Q: What does r2SCAN+rVV10 give for P63/mmc MnAs(10-11) on R-3m NaLuS2(0001)?
A: The shortest interatomic distance across the interface is 2.45 Å and the interfacial dipole is 2.52 eV.

Q: What does r2SCAN+rVV10 give for hexagonal NbSe2(0001) on an orthorhombic Cs2P3(001) substrate?
A: The shortest interatomic distance across the interface is 3.44 Å and the interfacial dipole is 4.24 eV.

Task: estimate the r2SCAN+rVV10 result for δ-Ni2Si(001) on a half-Heusler LiAlGe(110) substrate.
Answer: shortest interatomic distance across the interface 2.31 Å and interfacial dipole 1.04 eV

Q: What does r2SCAN+rVV10 give for Fm-3m LaSe(100) on P42/mnm NiF2(100)?
A: The shortest interatomic distance across the interface is 2.30 Å and the interfacial dipole is -3.43 eV.

Task: estimate the r2SCAN+rVV10 result for fcc Pt(110) on a cubic LaAlO3(110) substrate.
Answer: shortest interatomic distance across the interface 1.98 Å and interfacial dipole 0.891 eV

Q: What does r2SCAN+rVV10 give for cubic Pd3Sn(100) on an orthorhombic BaH2(100) substrate?
A: The shortest interatomic distance across the interface is 1.74 Å and the interfacial dipole is 1.63 eV.

Task: estimate the r2SCAN+rVV10 result for CsCl-type ThTe(110) on an antifluorite K2S(110) substrate, coincidence cell 2.
Answer: shortest interatomic distance across the interface 3.16 Å and interfacial dipole 1.18 eV

Task: estimate the r2SCAN+rVV10 result for rock-salt HoAs(100) on a cubic ScN(100) substrate.
Answer: shortest interatomic distance across the interface 2.39 Å and interfacial dipole 0.551 eV

Q: What does r2SCAN+rVV10 give for tetragonal MoSi2(101) on a cubic Bi4Si3O12(110) substrate, coincidence cell 2?
A: The shortest interatomic distance across the interface is 1.67 Å and the interfacial dipole is 0.688 eV.

Q: What does r2SCAN+rVV10 give for fcc Au(110) on a rhombohedral Ge4As2Te7(0001) substrate?
A: The shortest interatomic distance across the interface is 2.68 Å and the interfacial dipole is 0.729 eV.

Q: What does r2SCAN+rVV10 give for bcc Ta(110) on a rock-salt MgO(100) substrate, coincidence cell 2?
A: The shortest interatomic distance across the interface is 2.14 Å and the interfacial dipole is 2.46 eV.

Q: What does r2SCAN+rVV10 give for orthorhombic NiSi(111) on a monoclinic Li3TaO4(001) substrate?
A: The shortest interatomic distance across the interface is 1.73 Å and the interfacial dipole is 0.731 eV.

Q: What does r2SCAN+rVV10 give for P63/mmc CrSb(0001) on R3m InSe(0001)?
A: The shortest interatomic distance across the interface is 2.65 Å and the interfacial dipole is -1.76 eV.

Task: estimate the r2SCAN+rVV10 result for cubic Nb3Sn(111) on a rhombohedral RbLuO2(10-14) substrate, coincidence cell 2.
Answer: shortest interatomic distance across the interface 2.03 Å and interfacial dipole 3.16 eV

Task: estimate the r2SCAN+rVV10 result for tetragonal Nb5Se4(110) on an orthorhombic Al2TiO5(011) substrate.
Answer: shortest interatomic distance across the interface 2.24 Å and interfacial dipole 0.00484 eV

Task: estimate the r2SCAN+rVV10 result for Fm-3m Au(110) on Cm InGa3N4(010) [wurtzite (11-20)].
Answer: shortest interatomic distance across the interface 2.18 Å and interfacial dipole 0.475 eV